DFT results

* gas-phase ion-pair formation e⁻ + AlMe2(iBu) → AlMe(iBu)⁺ + CH3⁻ + e⁻: CCSD(T)//ωB97X-D3(BJ) (remark: not checked against measurements) thermodynamic threshold energy at 0 K 9.32 eV
* gas-phase dissociative ionization e⁻ + GaMe(PH3) → Ga(PH3) + CH3⁺ + 2 e⁻: B2GP-PLYP-D3(BJ)//ωB97X-D3(BJ) (remark: not checked against measurements) thermodynamic threshold energy at 0 K 12.30 eV
* gas-phase dissociative electron attachment e⁻ + PhCOOH → Ph⁻ + HOCO, parent molecule: benzoic acid: PBE0-D3(BJ)//ωB97X-D3(BJ) (remark: not checked against measurements) thermodynamic threshold energy at 0 K 3.63 eV
* gas-phase dissociative ionization e⁻ + CuH(dmap) → Cu(dmap)⁺ + H + 2 e⁻, dmap: 1-dimethylamino-2-propoxo: r2SCAN-D4//ωB97X-D3(BJ) (remark: not checked against measurements) thermodynamic threshold energy at 0 K 9.33 eV
* gas-phase dissociative electron attachment e⁻ + GeMe3(OPh) → GeMe2(OPh) + CH3⁻: PBE0-D3(BJ)//ωB97X-D3(BJ) (remark: not checked against measurements) thermodynamic threshold energy at 0 K 3.38 eV
* dissociative (e,2e) reaction of gas-phase GeClBr₃ leading to neutral GeClBr₂ and the Br⁺ ion: ωB97M-V//ωB97X-D3(BJ) (remark: not checked against measurements) thermodynamic threshold energy at 0 K 14.72 eV
* gas-phase ion-pair dissociation e⁻ + AsClBr → AsCl⁺ + Br⁻ + e⁻: r2SCAN-D4//ωB97X-D3(BJ) (remark: not checked against measurements) thermodynamic threshold energy at 0 K 8.46 eV
* EI fragmentation HfCl(NH₂)₃ + e⁻ → [NH₂]⁺ + HfCl(NH₂)₂ + 2e⁻ (gas phase): PBE0-D3(BJ)//ωB97X-D3(BJ) (remark: not checked against measurements) thermodynamic threshold energy at 0 K 15.58 eV
* the gas-phase ion-pair formation e⁻ + GeF(dmamp) → Ge(dmamp)⁺ + F⁻ + e⁻, dmamp: 1-dimethylamino-2-methyl-2-propoxo: ωB97M-V//ωB97X-D3(BJ) (remark: not checked against measurements) thermodynamic threshold energy at 0 K 7.56 eV
* gas-phase dissociative electron attachment e⁻ + Al(nPr)Cl2 → AlCl2 + nPr⁻: B2GP-PLYP-D3(BJ)//ωB97X-D3(BJ) (remark: not checked against measurements) thermodynamic threshold energy at 0 K 3.44 eV
* gas-phase dissociative ionization e⁻ + NiCl2(NHMe2) → NiCl2 + HNMe2⁺ + 2 e⁻: r2SCAN-D4//ωB97X-D3(BJ) (remark: not checked against measurements) thermodynamic threshold energy at 0 K 9.37 eV
* the gas-phase dissociative electron attachment e⁻ + C6H5F → Ph + F⁻, parent molecule: fluorobenzene: r2SCAN-D4//ωB97X-D3(BJ) (remark: not checked against measurements) thermodynamic threshold energy at 0 K 2.03 eV
* gas-phase dissociative ionization e⁻ + ZnCl(dmp) → ZnCl + dmp⁺ (rearranged) + 2 e⁻, dmp: 3-dimethylaminopropyl: B2GP-PLYP-D3(BJ)//ωB97X-D3(BJ) (remark: not checked against measurements) thermodynamic threshold energy at 0 K 8.49 eV
* the gas-phase ion-pair formation e⁻ + NiS → Ni⁺ + S⁻ + e⁻: r2SCAN-D4//ωB97X-D3(BJ) (remark: not checked against measurements) thermodynamic threshold energy at 0 K 10.05 eV
* gas-phase dissociative electron attachment e⁻ + nPrCOOH → nPr⁻ + HOCO, parent molecule: butyric acid: r2SCAN-D4//ωB97X-D3(BJ) (remark: not checked against measurements) thermodynamic threshold energy at 0 K 3.92 eV
* gas-phase dissociative electron attachment e⁻ + GaCl3(NCMe) → GaCl2(NCMe)⁻ (as loosely held pieces) + Cl, NCMe: acetonitrile: ωB97M-V//ωB97X-D3(BJ) (remark: not checked against measurements) thermodynamic threshold energy at 0 K 1.35 eV